Relaxed structures from a DFT study of P on B's site at the P core of the 30° Shockley partial in BP (F-43m)

They can include metastable forms and reference structures, such as a clean host or a free molecule. Learned potentials proposed many of the starting structures, and made any amorphous part.

The defect in the dipole's cell (B287P289, charge +2), relaxed in r2SCAN:
576
Lattice="17.1489 -15.7539 0.7958 16.2748 15.7539 -0.6512 0 0 12.8304" pbc="T T T"
P 10.002 7.541 -0.257
B 11.874 8.187 -0.162
B 22.993 8.182 -0.19
B 13.797 2.928 -0.056
P 13.759 4.899 -0.11
P 19.333 4.908 -0.084
B 15.616 5.554 -0.087
B 21.171 5.568 -0.124
P 15.603 7.523 -0.099
P 21.154 7.522 -0.132
B 17.458 8.173 -0.092
P 17.466 10.139 -0.069
P 11.892 10.165 -0.141
B 13.767 10.806 -0.082
B 19.317 10.789 -0.084
P 17.54 2.287 -0.015
B 19.376 2.947 -0.039
P 13.817 12.775 -0.014
P 19.344 12.752 -0.029
B 15.689 13.43 0.009
P 15.789 -0.335 0.09
B 12.074 0.278 0.081
B 17.62 0.322 0.067
P 14.047 -2.963 0.196
B 21.471 -2.28 0.213
P 10.293 -0.496 0.235
B 10.39 -2.418 0.312
P 23.419 -5.544 0.357
B 8.576 -5.045 0.399
B 25.289 -4.863 0.445
P 8.591 -3.141 0.413
P 25.294 -2.861 0.405
P 6.718 -5.638 0.48
B 4.909 -2.351 0.587
B 27.21 -2.254 0.725
P 4.955 -0.358 0.733
B 3.173 0.333 0.798
P 32.968 -0.337 0.925
B 31.15 0.334 0.971
P 3.364 2.31 0.958
B 5.263 2.952 1.029
P 27.367 -0.287 1.091
P 5.303 4.923 1.096
B 27.602 3.019 1.232
B 7.183 5.554 1.243
P 27.623 4.961 1.265
B 9.067 8.213 1.315
P 9.145 2.207 1.403
P 25.77 2.391 1.415
P 10.955 4.894 1.41
B 23.936 5.602 1.379
P 23.924 7.541 1.387
B 10.991 2.917 1.475
B 22.143 2.964 1.506
P 16.554 4.904 1.527
P 22.105 4.922 1.468
B 12.817 5.556 1.474
B 18.401 5.557 1.519
P 12.809 7.53 1.457
P 18.383 7.519 1.508
B 14.673 8.178 1.5
B 20.229 8.169 1.483
P 14.688 10.149 1.525
P 20.23 10.125 1.503
B 16.549 10.799 1.543
B 20.407 0.332 1.642
P 14.753 2.279 1.575
P 20.316 2.295 1.565
B 16.599 2.939 1.575
P 16.591 12.766 1.604
B 18.446 13.424 1.598
B 16.825 -12.773 1.747
P 7.667 -0.546 1.733
P 13.014 -0.351 1.709
P 18.575 -0.33 1.673
P 24.076 -0.277 1.667
B 14.85 0.314 1.684
P 14.971 -13.435 1.759
P 16.871 -10.807 1.81
B 18.73 -10.154 1.823
P 18.747 -8.185 1.849
B 15.039 -7.535 1.849
P 15.024 -5.573 1.84
B 16.869 -4.916 1.826
P 16.825 -2.952 1.78
B 13.115 -2.319 1.8
B 18.668 -2.295 1.775
B 9.391 0.258 1.765
B 13.19 -10.147 1.859
P 13.195 -8.193 1.881
B 20.609 -7.533 1.886
P 20.603 -5.562 1.871
B 11.335 -4.975 1.916
B 22.463 -4.899 1.927
P 11.307 -3.032 1.887
P 22.431 -2.927 1.863
B 24.284 -2.233 1.921
P 24.351 -8.207 2.019
B 9.501 -7.578 1.979
P 9.497 -5.64 1.992
B 7.649 -2.457 2
B 25.763 0.533 1.992
P 26.232 -5.549 2.09
B 5.798 -4.989 2.105
P 5.809 -3.045 2.144
B 28.114 -4.922 2.247
P 28.155 -2.949 2.32
B 6.009 0.294 2.324
B 30.055 -2.315 2.39
P 2.26 -0.341 2.378
B 0.444 0.332 2.42
P 30.244 -0.336 2.558
B 28.463 0.335 2.641
P 6.208 2.26 2.628
P 28.515 2.329 2.784
B 8.128 2.863 2.91
P 8.13 4.868 2.884
B 26.703 5.608 2.891
B 24.843 3.11 2.983
P 24.842 5.01 2.979
B 10.001 5.548 2.978
P 10.002 7.539 2.951
B 11.873 8.188 3.046
B 23.002 8.175 3.018
P 11.957 2.269 3.129
P 23.057 2.331 3.116
P 13.763 4.905 3.098
P 19.337 4.907 3.123
B 15.619 5.558 3.121
B 21.178 5.566 3.083
P 15.605 7.525 3.108
P 21.157 7.521 3.075
B 17.459 8.175 3.115
P 17.469 10.141 3.138
P 11.89 10.168 3.069
B 13.764 10.806 3.129
B 19.321 10.792 3.122
B 23.093 0.353 3.219
P 17.546 2.288 3.19
B 13.808 2.937 3.154
B 19.383 2.945 3.166
P 13.81 12.776 3.2
P 19.355 12.758 3.175
B 15.68 13.43 3.222
P 17.727 -13.437 3.342
P 15.809 -0.335 3.289
P 21.305 -0.317 3.281
B 12.072 0.306 3.306
B 17.641 0.323 3.27
B 14.075 -12.766 3.387
B 19.598 -12.775 3.362
P 14.105 -10.805 3.445
P 19.651 -10.808 3.428
B 15.953 -10.151 3.423
P 15.965 -8.186 3.448
B 17.816 -7.533 3.449
P 17.804 -5.567 3.438
B 14.096 -4.927 3.446
P 14.056 -2.964 3.401
P 19.614 -2.947 3.402
B 15.889 -2.301 3.374
B 21.46 -2.279 3.423
P 10.242 -0.384 3.392
B 21.523 -10.163 3.483
P 21.545 -8.186 3.504
B 12.274 -7.554 3.503
P 12.263 -5.606 3.499
B 19.656 -4.913 3.456
B 10.357 -2.347 3.471
P 10.431 -8.21 3.56
B 23.415 -7.534 3.591
P 23.421 -5.546 3.562
B 8.559 -4.98 3.606
B 25.294 -4.869 3.649
P 8.546 -3.025 3.611
P 25.306 -2.873 3.606
P 6.718 -5.631 3.687
B 4.933 -2.35 3.788
B 27.234 -2.267 3.916
P 5.054 -0.368 3.906
B 25.799 0.528 3.88
B 3.232 0.325 3.974
P 27.479 -0.301 4.193
P 32.94 -0.337 4.155
B 31.119 0.334 4.205
P 3.372 2.306 4.158
B 5.266 2.949 4.223
P 5.306 4.924 4.297
B 27.617 3.023 4.412
B 7.186 5.556 4.441
P 25.794 2.385 4.483
P 27.628 4.962 4.466
B 9.067 8.216 4.521
P 9.116 2.228 4.62
P 10.953 4.898 4.618
B 23.936 5.605 4.613
P 23.925 7.545 4.612
B 10.986 2.921 4.683
B 22.139 2.966 4.725
P 16.559 4.907 4.733
P 22.103 4.925 4.684
B 12.819 5.557 4.681
B 18.404 5.559 4.725
P 12.811 7.531 4.664
P 18.384 7.52 4.715
B 14.675 8.179 4.707
B 20.23 8.17 4.689
P 14.69 10.148 4.731
P 20.228 10.125 4.711
B 16.551 10.799 4.749
P 24.181 -0.271 4.765
P 14.765 2.287 4.779
P 20.313 2.296 4.781
B 16.607 2.943 4.781
P 16.595 12.766 4.808
B 18.451 13.425 4.8
P 13.054 -0.343 4.897
P 18.566 -0.33 4.898
B 14.874 0.322 4.875
B 20.391 0.331 4.873
P 14.963 -13.436 4.975
B 16.818 -12.772 4.959
P 16.867 -10.806 5.019
B 18.726 -10.151 5.031
P 15.025 -5.573 5.049
B 16.869 -4.917 5.036
P 16.825 -2.952 4.989
B 13.121 -2.31 4.997
B 18.666 -2.295 4.986
B 9.279 0.275 4.97
B 13.194 -10.147 5.067
P 13.198 -8.195 5.092
P 18.746 -8.182 5.056
B 15.04 -7.535 5.058
B 20.608 -7.528 5.093
P 20.605 -5.556 5.077
B 11.328 -4.951 5.101
B 22.467 -4.891 5.13
P 11.298 -2.99 5.061
P 22.441 -2.917 5.064
B 24.307 -2.225 5.111
P 24.351 -8.204 5.223
B 9.502 -7.572 5.177
P 9.496 -5.631 5.178
P 26.229 -5.545 5.3
B 5.794 -4.989 5.314
B 7.625 -2.442 5.265
P 5.797 -3.047 5.361
B 28.11 -4.917 5.459
P 28.146 -2.939 5.536
B 5.91 0.313 5.549
B 30.04 -2.309 5.606
P 2.284 -0.34 5.563
B 0.469 0.333 5.61
P 7.616 -0.548 5.651
P 30.16 -0.326 5.796
P 6.184 2.276 5.841
B 28.314 0.357 5.88
P 28.471 2.334 5.997
B 8.115 2.892 6.119
P 8.122 4.891 6.088
B 26.708 5.601 6.097
B 24.905 2.959 6.182
P 24.874 4.931 6.182
B 10 5.557 6.183
P 10.003 7.545 6.156
B 22.997 8.189 6.225
P 11.972 2.284 6.327
P 23.083 2.312 6.317
P 13.77 4.913 6.304
P 19.335 4.911 6.332
B 15.624 5.562 6.328
B 21.173 5.571 6.292
P 15.607 7.528 6.316
P 21.156 7.526 6.283
B 11.876 8.191 6.252
B 17.461 8.177 6.323
P 17.468 10.142 6.346
P 11.894 10.168 6.274
B 13.768 10.807 6.334
B 19.318 10.792 6.33
B 23.227 0.357 6.401
P 17.543 2.29 6.4
B 13.819 2.947 6.359
B 19.378 2.949 6.376
P 13.818 12.776 6.402
P 19.345 12.756 6.383
B 15.69 13.431 6.425
P 17.733 -13.436 6.545
P 10.346 -0.359 6.51
P 15.796 -0.333 6.501
P 21.376 -0.318 6.47
B 12.136 0.32 6.479
B 17.625 0.324 6.483
B 14.053 -12.773 6.599
B 19.601 -12.774 6.562
P 19.651 -10.807 6.631
B 15.949 -10.154 6.633
P 17.806 -5.566 6.646
P 14.05 -2.96 6.607
P 19.619 -2.944 6.609
B 15.884 -2.299 6.581
B 21.471 -2.28 6.628
P 14.098 -10.809 6.655
B 21.521 -10.159 6.684
P 15.964 -8.188 6.657
P 21.544 -8.182 6.708
B 12.269 -7.546 6.705
B 17.817 -7.533 6.658
P 12.253 -5.589 6.698
B 14.091 -4.923 6.653
B 19.66 -4.911 6.664
B 10.371 -2.341 6.662
P 10.425 -8.204 6.766
B 23.412 -7.521 6.79
P 23.417 -5.538 6.766
B 8.582 -5.024 6.806
P 8.581 -3.108 6.799
P 25.294 -2.859 6.819
P 6.722 -5.627 6.891
B 25.289 -4.86 6.858
B 4.907 -2.343 6.993
B 27.21 -2.253 7.141
P 4.951 -0.345 7.115
B 3.169 0.338 7.198
P 32.967 -0.336 7.343
B 31.15 0.334 7.389
P 3.357 2.316 7.367
B 5.251 2.966 7.43
P 27.367 -0.286 7.507
P 5.298 4.938 7.502
B 27.603 3.019 7.648
B 7.171 5.598 7.629
P 27.623 4.961 7.681
B 9.067 8.223 7.725
P 9.143 2.279 7.801
P 25.77 2.391 7.831
P 10.963 4.917 7.821
B 23.937 5.607 7.794
P 23.925 7.548 7.802
B 11.004 2.946 7.881
B 22.144 2.966 7.922
P 16.559 4.909 7.943
P 22.106 4.925 7.883
B 12.825 5.568 7.887
B 18.405 5.562 7.935
P 12.814 7.539 7.872
P 18.387 7.524 7.924
B 14.677 8.184 7.915
B 20.234 8.176 7.898
P 20.235 10.133 7.916
P 14.691 10.153 7.94
P 7.682 -0.509 7.999
B 9.404 0.317 8.044
P 14.763 2.29 7.99
P 20.317 2.297 7.981
B 16.606 2.945 7.991
B 16.552 10.802 7.958
P 16.596 12.769 8.02
B 18.453 13.427 8.013
P 13.035 -0.341 8.118
P 18.575 -0.329 8.09
P 24.077 -0.277 8.083
B 14.863 0.325 8.095
B 20.407 0.332 8.059
P 14.97 -13.436 8.176
B 16.824 -12.773 8.163
P 16.87 -10.807 8.226
B 18.729 -10.153 8.239
B 16.869 -4.915 8.242
P 16.824 -2.951 8.196
B 13.119 -2.307 8.209
B 18.668 -2.294 8.191
B 13.19 -10.146 8.275
P 13.195 -8.191 8.296
P 18.747 -8.185 8.264
B 15.039 -7.534 8.265
B 20.608 -7.532 8.301
P 15.024 -5.572 8.255
P 20.603 -5.561 8.286
B 11.325 -4.945 8.312
B 22.463 -4.898 8.342
P 11.297 -2.985 8.268
P 22.431 -2.926 8.278
B 24.284 -2.233 8.336
P 24.344 -8.181 8.42
B 9.501 -7.564 8.393
P 9.492 -5.62 8.402
B 7.658 -2.413 8.391
B 25.764 0.533 8.407
P 26.233 -5.543 8.504
B 5.805 -4.974 8.517
P 5.818 -3.026 8.55
B 28.116 -4.919 8.661
P 28.156 -2.947 8.735
B 6.021 0.314 8.672
B 30.056 -2.314 8.806
P 2.276 -0.34 8.792
B 0.455 0.332 8.837
P 30.245 -0.336 8.976
P 6.205 2.288 9.018
B 28.464 0.336 9.057
P 28.516 2.329 9.2
B 8.101 3.003 9.26
P 8.112 4.956 9.256
B 26.702 5.612 9.304
B 24.843 3.111 9.398
P 24.842 5.012 9.393
B 10.001 5.574 9.383
P 10.007 7.556 9.364
B 23.004 8.184 9.433
P 11.964 2.292 9.536
P 23.057 2.331 9.531
P 13.767 4.913 9.512
P 19.339 4.91 9.539
B 15.622 5.562 9.537
B 21.179 5.57 9.498
P 15.607 7.529 9.524
P 21.16 7.527 9.49
B 11.877 8.197 9.461
B 17.462 8.179 9.53
P 11.893 10.174 9.484
B 13.766 10.81 9.545
B 19.327 10.797 9.537
B 23.093 0.353 9.635
P 17.547 2.289 9.607
B 13.815 2.947 9.571
B 19.384 2.947 9.583
P 17.473 10.145 9.553
P 13.813 12.778 9.615
P 19.367 12.762 9.59
B 15.684 13.431 9.638
P 10.323 -0.395 9.666
P 15.804 -0.333 9.709
P 21.305 -0.317 9.697
B 12.105 0.336 9.722
B 17.637 0.324 9.687
P 17.729 -13.437 9.758
B 14.075 -12.766 9.803
B 19.599 -12.775 9.777
P 19.651 -10.808 9.843
B 15.954 -10.15 9.839
P 14.051 -2.961 9.817
P 19.613 -2.947 9.819
B 15.885 -2.299 9.788
B 21.46 -2.279 9.839
P 14.106 -10.804 9.86
B 21.523 -10.161 9.897
P 15.965 -8.186 9.864
P 21.545 -8.185 9.92
B 12.27 -7.543 9.91
B 17.817 -7.533 9.865
P 12.256 -5.588 9.905
P 17.804 -5.567 9.854
B 14.093 -4.923 9.859
B 19.657 -4.913 9.872
B 10.363 -2.343 9.885
P 10.429 -8.204 9.972
B 23.414 -7.529 10.005
P 23.42 -5.543 9.978
B 8.559 -4.953 10.021
P 8.543 -2.984 10.022
P 25.306 -2.872 10.021
P 6.721 -5.618 10.101
B 25.295 -4.867 10.065
B 4.952 -2.344 10.201
B 27.234 -2.266 10.331
P 5.103 -0.367 10.311
B 25.799 0.528 10.295
B 3.263 0.322 10.388
P 8.519 0.393 10.536
P 27.478 -0.301 10.608
P 32.948 -0.336 10.571
B 31.124 0.334 10.622
P 3.379 2.304 10.569
B 5.27 2.946 10.635
P 5.308 4.923 10.711
B 27.617 3.024 10.826
P 9.058 2.433 10.93
P 25.794 2.385 10.898
P 27.627 4.963 10.88
B 7.184 5.567 10.854
B 9.067 8.218 10.939
P 10.945 4.906 11.03
B 23.936 5.606 11.027
P 23.924 7.547 11.026
B 10.988 2.917 11.093
B 22.139 2.967 11.14
P 16.557 4.906 11.15
P 22.103 4.925 11.099
B 12.817 5.556 11.096
B 18.404 5.559 11.141
P 12.809 7.532 11.079
P 18.385 7.522 11.13
B 14.675 8.178 11.122
B 20.232 8.173 11.105
P 14.691 10.149 11.147
P 20.232 10.13 11.127
P 24.181 -0.272 11.18
P 14.759 2.285 11.198
P 20.313 2.296 11.197
B 16.603 2.942 11.198
B 16.553 10.799 11.164
P 16.599 12.767 11.223
B 18.458 13.425 11.215
P 13.032 -0.347 11.334
P 18.564 -0.33 11.314
B 14.858 0.319 11.298
B 20.389 0.331 11.289
P 14.965 -13.435 11.39
B 16.821 -12.772 11.376
P 16.869 -10.807 11.435
B 18.729 -10.152 11.448
B 16.868 -4.916 11.45
P 16.822 -2.952 11.405
B 13.115 -2.313 11.415
B 18.665 -2.295 11.401
B 13.192 -10.143 11.479
P 13.196 -8.189 11.503
P 18.748 -8.184 11.473
B 15.039 -7.533 11.472
B 20.61 -7.53 11.51
P 15.023 -5.572 11.463
P 20.605 -5.558 11.493
B 11.327 -4.949 11.516
B 22.468 -4.893 11.549
P 11.295 -2.992 11.495
P 22.442 -2.918 11.482
B 24.307 -2.226 11.527
P 24.35 -8.198 11.642
B 9.5 -7.568 11.589
P 9.493 -5.626 11.593
P 26.23 -5.544 11.716
B 5.801 -4.981 11.733
B 7.651 -2.424 11.717
P 5.812 -3.035 11.784
B 28.11 -4.916 11.875
P 28.146 -2.939 11.952
B 30.04 -2.309 12.021
P 2.303 -0.342 11.978
B 0.481 0.332 12.025
B 5.918 0.291 12.011
P 7.638 -0.548 12.241
P 30.161 -0.325 12.21
B 28.314 0.357 12.294
P 6.177 2.264 12.259
P 28.471 2.334 12.412
B 8.103 2.868 12.541
P 8.121 4.881 12.51
B 26.708 5.6 12.51
B 24.905 2.959 12.596
P 24.874 4.931 12.596
B 9.998 5.549 12.605
P 11.941 2.247 12.748
P 23.083 2.311 12.732
B 23.227 0.357 12.815
P 21.376 -0.318 12.885
P 17.739 -13.438 12.961
B 14.053 -12.772 13.013
B 19.609 -12.778 12.979
P 19.656 -10.81 13.048
B 15.95 -10.153 13.047
P 19.619 -2.944 13.024
B 15.881 -2.301 12.997
P 14.098 -10.807 13.068
B 21.528 -10.166 13.104
P 15.963 -8.187 13.071
P 21.546 -8.188 13.127
B 12.269 -7.548 13.119
B 17.817 -7.533 13.072
P 12.253 -5.594 13.117
P 17.805 -5.566 13.061
B 14.09 -4.926 13.068
B 19.66 -4.911 13.079
P 10.424 -8.205 13.179
B 23.415 -7.532 13.216
